First-principles data

ordered Mg0.25Cd0.5Hg0.25S (space group I-42m), +1% biaxial strain in the (001) plane, other dimensions held
functional: mBEEF
calculated band gap Eg: 1.77 eV

AgCl6SnTl (space group P312)
functional: GGA-PBEsol
CBM effective mass: 1.13 m_e

ScCdNi4 (space group F-43m), -2% uniaxial strain along [001]
functional: GGA-PBEsol
atomic volume: 12.9 Å^3/atom

L12 CrPd3
functional: OFR2
near-Fermi-level density of states (DOS, window half-width ≈ 0.4 eV): 1.138 states/eV per atom
maximum site-projected spin moment: 3.282 μB

α-cadmium diphosphide, -1% uniaxial strain along [010]
functional: PET-OMat-S+D3(BJ) (machine-learned potential)
strain-induced change in total energy: 0.376 meV/atom
uniaxial stress σ (positive in tension): -0.525 GPa

Cu3Ga2LaO6 (space group C2/m)
functional: r2SCAN meta-GGA
compression modulus: 141 GPa

ordered In0.4Ga0.2Al0.4Sb (space group Imm2)
functional: GGA-PBEsol
remark: doubtful: the gap is so narrow that the bands may be inverted
CBM effective mass: 0.03 m_e

BGa3P4 (space group R3m)
functional: GFN1-xTB (tight binding)
remark: without LO-TO splitting
highest optical phonon frequency at Γ: 624 1/cm

Zn2SbBr (space group P-4m2)
functional: GGA-PBEsol
C33: 33.63 GPa
C44: 18.74 GPa
ν_VRH: 0.291
speed of sound (longitudinal, polycrystalline): 3.372 km s⁻¹
S-wave velocity of the polycrystalline material: 1.832 km s⁻¹
elastic-constant Debye temperature TD: 201.4 K

BCa2Cu (space group R3m)
functional: HSE06 hybrid DFT
near-Fermi-level density of states (DOS, window half-width ≈ 0.2 eV): 0.542 states/eV per atom

AgRhRu4 (space group P-6m2)
functional: PET-MAD-S 1.6 (machine-learned potential)
lowest zone-center optical phonon frequency (negative if imaginary): 57.66 1/cm

Ge2O7ScY (space group C2)
functional: SevenNet-0+D3(BJ) (machine-learned potential)
lowest zone-center optical phonon frequency (negative if imaginary): 78.40 1/cm